Calculated properties

crystal  functional  cell parameter a [Å]  c lattice constant [Å]  ρ [g/cm3]  mean distance to the closest neighbouring atom [Å]  experiment
wurtzite CuCl  DFT-PBE  3.821  6.324  4.111  2.335  a = 3.91, c = 6.42 Å (high-temperature form, above 412 C); CuCl (zincblende, F-43m): density = 4.137 g/cm³ (298 K)